Calculated properties

WPt2Cu (space group P4/mmm), (110) surface, 5.9 Å film / DFT (r2SCAN) / mean distance to the nearest neighbour 2.659 Å / distance between the film's outermost nuclei 4.003 Å / shortest distance between two atoms 2.626 Å
wurtzite GaP (space group P63mc), (11-20) surface, 7.7 Å film / DFT (r2SCAN) / mean distance to the nearest neighbour 2.316 Å / distance between the film's outermost nuclei 6.106 Å / shortest distance between two atoms 2.293 Å
monoclinic AlAs3Ga2 (space group #9), (010) face, 3.5 Å film / hybrid DFT (HSE06) / mean distance to the nearest neighbour 2.401 Å / distance between the film's outermost nuclei 1.780 Å / shortest distance between two atoms 2.398 Å
monoclinic ordered Sr0.2Ca0.8O (space group #12), (010) face, 5.1 Å film / hybrid DFT (HSE06) / mean distance to the nearest neighbour 2.291 Å / distance between the film's outermost nuclei 3.526 Å / shortest distance between two atoms 2.196 Å